Calculations on W₂Mo₂SSe₇ (space group #6) (+4.5% biaxial strain in the (001) plane, other dimensions held) with r2SCAN+rVV10 yield a hole conductivity effective mass (directional harmonic mean) of 0.727 m0.
With vdW-DF-cx, we obtain for Bi₂O₂Se (space group #139) (+3.6% biaxial strain in the (110) plane, other dimensions held) a calculated lowest direct band-gap energy E_dir of 1.040 eV.
Calculations on TiMnFe₄ (space group #187) with MACE-MPA-0 (machine-learned potential) (remark: without LO-TO splitting) yield a highest-frequency Γ mode without LO–TO splitting of 281 1/cm.
Calculations on RhCo (space group #187) (+1% biaxial strain in the (0001) plane) with PBEsol yield a net magnetic moment μ of 1.3 Bohr magnetons per atom.